With r²SCANh, we obtain for MgIn2Te4 (space group I-4) a net magnetic moment of 0.0 μB per atom.

Calculations on Ca<sub>3</sub>Ru<sub>4</sub>Ga<sub>4</sub> (space group I-43m, no. 217) with DFT-r2SCAN yield a volume of 20 Å³ per atom.

With DFT-r2SCAN, we obtain for the (010) surface of La2Cu2Ge3 (space group Cmcm) a surface energy of 1.1 J/m².

With an optimally tuned hybrid (PBE-based), we obtain for Tl2HgSnTe4 (space group I-42m) a tuned share of exact exchange at short range of 23.8 % and a spread of the Wannier function that it's tuned on of 4.14 Å².

With DFT-r2SCAN, we obtain for the (112) surface of Gd2Co2Al (space group Immm) a surface energy of 1.2 J/m².

Calculations on ScSeS (space group P-1, no. 2) with DFT-r2SCAN yield a calculated band gap of 1.3 eV.

Calculations on La<sub>3</sub>Ni<sub>3</sub>Al (space group Cmcm, no. 63) with r²SCAN+rVV10 yield a bulk modulus of 71 GPa.

With r²SCAN+rVV10, we obtain for Sc<sub>10</sub>Se<sub>19</sub> (space group P4<sub>2</sub>/n, no. 86) a net magnetic moment of 0.0 μB per atom.

With r²SCAN+rVV10, we obtain for Heusler ScNi<sub>2</sub>In a density of 7.73 g/cm³, an energy above competing phases of 5 meV/atom, a cohesive energy of 4.64 eV/atom and a states at Fermi level of 0.58 per eV per atom.

Calculations on Li<sub>4</sub>OI<sub>2</sub> (space group I4/mmm, no. 139) with r²SCAN+D4 yield a volume of 19 Å³ per atom.

Calculations on sinhalite (MgAlBO<sub>4</sub>) with DFT-r2SCAN yield a density of 3.46 g/cm³, an energy above competing phases of -12 meV/atom and a cohesive energy of 6.29 eV/atom. In the lab, it shows a density of 3.42 g/cm³ (sinhalite, specific gravity of mineral).

Calculations on Sr on La's site in LaP7 (space group P21/c) with the study of a defect (r²SCAN, against HSE06's band edges) yield a defect's formation energy in mid-gap, under the growth that favours it of 0.55 eV.

With DFT-r2SCAN, we obtain for a (010) slab of TaTe<sub>5</sub> (space group Cmcm, no. 63) (slab: large) an adsorption energy of Cl by r2SCAN of 0.10 eV.

Calculations on Ag on Cd's site in MgCdSe2 (space group P-4m2) with r²SCAN+rVV10, against HSE06's band edges yield a defect's acceptor level, above the valence-band top of 1.07 eV, a defect's deepest level, from the nearer band edge of 1.07 eV, a peak of the defect's emission of 1.17 eV and a defect's classical barrier to capture of 1.36 eV.

With DFT-r2SCAN, we obtain for a (010) slab of Dy<sub>2</sub>Ni<sub>2</sub>Hg (space group Cmmm, no. 65) an adsorption energy of F by r2SCAN of -2.695 eV.

With DFT-r2SCAN, we obtain for MgZnSn2As4 (space group I-4) a formation energy of -0.3 eV per atom.

With DFT-r2SCAN, we obtain for Y<sub>2</sub>MgGe<sub>2</sub> (space group P4/mbm, no. 127) a bulk modulus of 78 GPa.

Calculations on BiOS (space group Cmce, no. 64) with G0W0 from r²SCAN (with r²SCAN's spin-orbit coupling added) yield a calculated least direct gap by G0W0 with spin-orbit coupling of 0.74 eV and a calculated excess of the least direct gap over the band gap by G0W0 with spin-orbit coupling of 0.12 eV.

Calculations on Mn3Co4Al (space group I4/mmm) with r²SCAN+rVV10 yield a largest atomic moment of 2.99 μB, a magnetisation of 1.55 T, a size of the spin polarisation at Fermi level of 92 % and a lead of parallel spins over the best other order of 100 meV per magnetic atom.

Calculations on a (111) slab of double perovskite Ca<sub>2</sub>CrWO<sub>6</sub> with DFT-r2SCAN yield a surface energy of 1.2 J/m².

Calculations on a Cl interstitial defect (Cl<sub>i</sub>) in Sc<sub>2</sub>Zn<sub>3</sub>Ga<sub>3</sub> (space group Pmmm, no. 47) with DFT-r2SCAN yield a change of the cell's net moment with one Cl atom added of 0.00 μB.

Calculations on a F interstitial defect (F<sub>i</sub>) in ScPd<sub>15</sub>Cu<sub>4</sub> (space group P4/mmm, no. 123) with DFT-r2SCAN yield a binding energy of one added F atom of 0.86 eV, a volume that one added F atom takes up of 13.9 Å³ and a change of the cell's net moment with one F atom added of 0.00 μB.

With DFT-r2SCAN, we obtain for Zr6N5 (space group C2/m) a density of 7.06 g/cm³, an energy above competing phases of 0 meV/atom, a cohesive energy of 7.07 eV/atom and a states at Fermi level of 0.38 per eV per atom.

With r²SCAN+U, we obtain for NiMnF<sub>6</sub> (space group R-3, no. 148) an elongation of the equilibrium shape of 1.01, a flatness of the equilibrium shape of 1, a share of the equilibrium shape on its main form of face of 94 %, a mean surface energy of the equilibrium shape of 0.48 J/m², a formation energy of a 5 nm particle of -2.413 eV per atom and a sphericity of the equilibrium shape of 0.829.